## triclinic Sr2WCO6 (P-1)
r2SCAN results
energy of formation: -1.81 eV/atom

## monoclinic In2GaAsSb2 (Cm)
r2SCAN results
computed band gap: 0.00 eV

## trigonal Sn2GeSi5 (P3m1), +0.8% (0001) biaxial strain
OFR2 results
volume: 23.9 Å³/atom

## hexagonal NbMo2AlC2 (P6_3/mmc)
SevenNet-0 (machine-learned potential) results
remark: without LO-TO splitting
top optical phonon: 596 cm-1